DFT results

At the CCSD(T)//ωB97X-D3(BJ) level, the gas-phase dissociation BHMe → BMe + H (remark: not checked against measurements) shows an energy required to break the bond at T = 0 K of 3.04 eV.